DFT results

r2SCAN gives Zr substituting for Ta in TaIrSi in Pnma (1 in 8) an a of 6.417 angstrom, a b-axis length of 3.802 angstrom, a cell length c of 7.290 angstrom, an average bond length at the dopant site (15 nearest neighbors) of 2.977 angstrom and a ΔV_atom/V_atom of 1.033 %. BEEF-vdW predicts that an ultrathin sheet of Ta2NiSe6 in C2/m, No. 12 (1 ML) has a mean density of states in a window of roughly ±0.2 eV centred on E_F of 0.192 states/eV per atom.